compound  space group  method  result  lab value
tetragonal InReZr$_2$  P4/mmm, no. 123  r2SCAN, quasi-harmonic to first order  mean linear thermal expansion coefficient at room temperature from r2SCAN 8.7 10⁻⁶/K; thermodynamic Gruneisen parameter γ$_{th}$ at room temperature from the r2SCAN meta-GGA 1.69; r2SCAN thermal pressure coefficient at room temperature 3.37 MPa/K; α$_a$ (300 K, r2SCAN) 2.3 10⁻⁶/K; axial thermal expansivity along b at room temperature from r²SCAN 2.3 10⁻⁶/K; coefficient of linear thermal expansion parallel to c at room temperature from DFT with the r2SCAN functional 21.6 10⁻⁶/K  -
LiNbO3-type zinc tin trioxide  -  r2SCAN, quasi-harmonic to first order  mean linear thermal expansion coefficient at room temperature from r2SCAN 7.3 10⁻⁶/K; average linear thermal expansion coefficient from 300 to 1000 K calculated with r2SCAN 8.7 10⁻⁶/K; thermodynamic Gruneisen parameter γ$_{th}$ at room temperature from the r2SCAN meta-GGA 1.44; r2SCAN thermal pressure coefficient at room temperature 4.12 MPa/K; α$_a$ (300 K, r2SCAN) 6.6 10⁻⁶/K; axial thermal expansivity along b at room temperature from r²SCAN 6.6 10⁻⁶/K  -
orthorhombic Rh$_3$Ca$_2$As$_3$  Immm, no. 71  r2SCAN, quasi-harmonic to first order  mean linear thermal expansion coefficient at room temperature from r2SCAN 12.6 10⁻⁶/K; average linear thermal expansion coefficient from 300 to 1000 K calculated with r2SCAN 13.4 10⁻⁶/K; thermodynamic Gruneisen parameter γ$_{th}$ at room temperature from the r2SCAN meta-GGA 1.78; r2SCAN thermal pressure coefficient at room temperature 3.75 MPa/K  -
413 MAX phase Ti$_4$AlN$_3$  -  r2SCAN, quasi-harmonic to first order  mean linear thermal expansion coefficient at room temperature from r2SCAN 7.1 10⁻⁶/K; average linear thermal expansion coefficient from 300 to 1000 K calculated with r2SCAN 8.7 10⁻⁶/K; thermodynamic Gruneisen parameter γ$_{th}$ at room temperature from the r2SCAN meta-GGA 1.59; r2SCAN thermal pressure coefficient at room temperature 4.40 MPa/K  linear thermal expansion coefficient = 9.7 10⁻⁶/K (dilatometry)
tetragonal LaCa$_4$Te$_5$  I4/mmm, no. 139  r2SCAN+rVV10, quasi-harmonic to first order  mean linear thermal expansion coefficient at room temperature from r2SCAN 13.3 10⁻⁶/K; average linear thermal expansion coefficient from 300 to 1000 K calculated with r2SCAN 13.7 10⁻⁶/K; thermodynamic Gruneisen parameter γ$_{th}$ at room temperature from the r2SCAN meta-GGA 1.43; r2SCAN thermal pressure coefficient at room temperature 1.77 MPa/K  -
BiSc3Te2  Immm  r2SCAN, quasi-harmonic to first order  mean linear thermal expansion coefficient at room temperature from r2SCAN 14.3 10⁻⁶/K; average linear thermal expansion coefficient from 300 to 1000 K calculated with r2SCAN 15.0 10⁻⁶/K; thermodynamic Gruneisen parameter γ$_{th}$ at room temperature from the r2SCAN meta-GGA 1.75; r2SCAN thermal pressure coefficient at room temperature 2.72 MPa/K  -
monoclinic lanthanum(III) tungstate  C2/c, no. 15  r2SCAN, quasi-harmonic to first order  mean linear thermal expansion coefficient at room temperature from r2SCAN 6.4 10⁻⁶/K; average linear thermal expansion coefficient from 300 to 1000 K calculated with r2SCAN 7.3 10⁻⁶/K; thermodynamic Gruneisen parameter γ$_{th}$ at room temperature from the r2SCAN meta-GGA 0.58; r2SCAN thermal pressure coefficient at room temperature 1.19 MPa/K  -
scheelite zirconium orthogermanate  -  r2SCAN, quasi-harmonic to first order  mean linear thermal expansion coefficient at room temperature from r2SCAN 4.8 10⁻⁶/K; average linear thermal expansion coefficient from 300 to 1000 K calculated with r2SCAN 6.2 10⁻⁶/K; thermodynamic Gruneisen parameter γ$_{th}$ at room temperature from the r2SCAN meta-GGA 1.13; r2SCAN thermal pressure coefficient at room temperature 3.18 MPa/K  -
orthorhombic HfCa$_2$O$_4$  Pbam, no. 55  r2SCAN+rVV10, quasi-harmonic to first order  mean linear thermal expansion coefficient at room temperature from r2SCAN 9.3 10⁻⁶/K; average linear thermal expansion coefficient from 300 to 1000 K calculated with r2SCAN 10.6 10⁻⁶/K; thermodynamic Gruneisen parameter γ$_{th}$ at room temperature from the r2SCAN meta-GGA 1.47; r2SCAN thermal pressure coefficient at room temperature 3.74 MPa/K; α$_a$ (300 K, r2SCAN) 9.9 10⁻⁶/K; axial thermal expansivity along b at room temperature from r²SCAN 9.8 10⁻⁶/K  -
Zr2InN  P63/mmc  r2SCAN, quasi-harmonic to first order  mean linear thermal expansion coefficient at room temperature from r2SCAN 8.2 10⁻⁶/K; average linear thermal expansion coefficient from 300 to 1000 K calculated with r2SCAN 9.0 10⁻⁶/K; thermodynamic Gruneisen parameter γ$_{th}$ at room temperature from the r2SCAN meta-GGA 1.63; r2SCAN thermal pressure coefficient at room temperature 3.42 MPa/K  -
orthorhombic MoHfGe  Pnma, no. 62  r2SCAN, quasi-harmonic to first order  mean linear thermal expansion coefficient at room temperature from r2SCAN 7.0 10⁻⁶/K; average linear thermal expansion coefficient from 300 to 1000 K calculated with r2SCAN 7.4 10⁻⁶/K; thermodynamic Gruneisen parameter γ$_{th}$ at room temperature from the r2SCAN meta-GGA 1.70; r2SCAN thermal pressure coefficient at room temperature 3.89 MPa/K  -
NaCl-type yttrium monosulphide  -  r2SCAN+rVV10, quasi-harmonic to first order  mean linear thermal expansion coefficient at room temperature from r2SCAN 11.0 10⁻⁶/K; average linear thermal expansion coefficient from 300 to 1000 K calculated with r2SCAN 11.8 10⁻⁶/K; thermodynamic Gruneisen parameter γ$_{th}$ at room temperature from the r2SCAN meta-GGA 1.80; r2SCAN thermal pressure coefficient at room temperature 3.30 MPa/K  -